Simulation summary

* ScCrO3 (space group R3c), double counting: following, bands: r2scan, kelvin: 600, wavelength: 633: r²SCAN+DMFT at 600 K with no U on the anions gap of the paramagnet in DMFT's optics 2.5 eV, reflectance at 633 nm by DMFT 17 %, absorption coefficient at 633 nm by DMFT 0.0 per μm, photon energy at which an insulator's absorption reaches 5 per μm by DMFT 2.6 eV, solar absorptance of an insulator's 200 nm film by DMFT 15 %